{"formula": "GeSi3O8", "sg": "No. 5", "xc": "HSE06@PBE", "computed E_g [eV]": 6.74}
{"formula": "RbCsF2", "sg": "No. 166", "xc": "WC", "computed E_g [eV]": 5.36}
{"formula": "InAlPSb", "sg": "Pmm2", "xc": "GGA-PBEsol", "computed E_g [eV]": 0.26}
{"formula": "alpha-LiGaO2", "sg": "R-3m", "xc": "revPBE", "computed E_g [eV]": 4.56, "measured": "LiGaO2 (orthorhombic, Pna21): band gap = 5.6 eV"}
{"formula": "strontium gallate", "sg": "No. 9", "xc": "GGA-PBEsol", "computed E_g [eV]": 2.94, "measured": "SrGa2O4 (phase not stated): optical gap = 4.7 eV (optical absorption)"}
{"formula": "Cd2STe", "sg": "No. 156", "case": "(0001)-plane biaxial strain: +1.5%", "xc": "PBE+D4", "remark": "doubtful: the gap is so narrow that the bands may be crossed or inverted", "computed E_g [eV]": 0.13}
{"formula": "Hf2CaSrO6", "sg": "No. 123", "xc": "r2SCAN meta-GGA", "computed E_g [eV]": 4.33}
{"formula": "CuAu-ordered GaAlAs2", "sg": "P-4m2", "xc": "DFT-LDA", "computed E_g [eV]": 0.65}
{"formula": "Sb3N5", "sg": "No. 63", "case": "uniaxially strained by +2.4% along [001], zero transverse strain", "xc": "GGA-PBEsol", "computed E_g [eV]": 0.00}
{"formula": "FeNi", "sg": "No. 74", "xc": "GGA-PBEsol", "computed E_g [eV]": 0.00}
{"formula": "Mg3Ge", "sg": "P63/m", "xc": "SCAN", "computed E_g [eV]": 0.00}
{"formula": "Zn5PbSeTe5", "sg": "No. 156", "xc": "WC", "computed E_g [eV]": 0.17}